Computed values

MoPt$_4$Ni$_3$ (C2/m, no. 12) was studied in DFT (r2SCAN), where its lattice constant a equals 5.406 Å, its unit-cell parameter b equals 5.418 Å and its unit-cell edge length c equals 7.936 Å.
Ag$_\text{Au}$ in V$_5$Au (Cmmm, no. 65) (1 in 4) was studied in DFT (PBEsol), where its electronic density of states near the Fermi level (within about 0.4 eV) equals 1.025 states/eV per atom.
Ag$_5$AuIn$_4$Sb$_4$ (P-1, no. 2) was studied in SevenNet-l3i5 (machine-learned potential), where its formation enthalpy equals -0.03 eV atom⁻¹.
PtPd$_2$Te$_3$Se$_3$ (R3, no. 146) was studied in rVV10, where its elastic stiffness c33 equals 66.74 GPa, its elastic stiffness c44 equals 20.31 GPa and its ν$_{VRH}$ equals 0.319.
The (001) surface plane of MgIr$_2$O$_6$ (P4$_2$/mnm, no. 136) (4.6 Å film) was studied in DFT (r2SCAN), where its vacuum work function equals 5.21 eV.
Ti$_\text{Sc}$ (site 2 of 3) in Sc$_3$HfC$_2$Sb$_2$ (P3m1, no. 156) (1 in 12) was studied in MS-B86bl (remark: doubtful: it includes the strain energy of another functional's geometry), where its substitution energy equals 0.22 eV.
The (110) surface plane of zircon-type scandium vanadate (I4$_1$/amd, no. 141) (4.8 Å film) was studied in HISS, where its ionization potential equals 9.54 eV.
Within r2SCAN+D3(BJ), an isolated sheet of titanium dichloride (R3m, no. 160) (3 layers) is found to have a direction-averaged hole mass m$_h$ (harmonic mean) of 0.600 m0.
Cd$_\text{Co}$ in Co$_2$FeSi (Fm-3m, no. 225) (1 in 16) was studied in DFT (PBEsol), where its lattice constant a equals 5.600 Å, its avg. dopant–NN distance (8 neighbors) equals 2.550 Å and its relative change in mean atomic volume equals 2.749 %.
Fe$_\text{Be}$ in β-beryllium oxide (1 in 16) was studied in DSH (remark: doubtful), where its calculated largest energy gap near the Fermi level equals 7.491 eV. As measured, undoped BeO (wurtzite, P63mc) has a band gap of 10.5 eV (approximate value).
A neutral Ca vacancy in CaCu2Ga3 (P6/mmm) (36-atom cell) was studied in DFT (r2SCAN), where its mean outward NN displacement Δr around the defect equals -0.071 Å and its largest displacement of a host atom equals 0.299 Å.
The (001) surface plane of CuMnBiSe$_3$ (P2$_1$/m, no. 11) (16.5 Å film) was studied in r2SCAN+rVV10 (remark: not the ground state), where its magnetic moment equals 0.83 Bohr magnetons per atom.
WNi$_2$ (P6/mmm, no. 191) was studied in BEEF-vdW, where its mean atomic volume equals 12.5 A^3/atom.
Neutral Ag$_\text{Sc}$ (4-fold site) in Sc$_6$AgTe$_2$ (P-62m, no. 189) (27-atom cell) was studied in OFR2, where its electronic density of states near the Fermi level (within about 0.4 eV) equals 1.004 states/eV per atom.
La$_4$Pt$_2$Pd$_2$As$_3$P (Imm2, no. 44) was studied in MACE-MPA-0 (machine-learned potential), where its mean atomic volume equals 22.5 A^3/atom.
Within HSE06+SOC, Se substituting for I in NaICl2 (P63/mmc) (1 in 8) (remark: doubtful) is found to have a calculated largest energy gap near the Fermi level of 1.294 eV.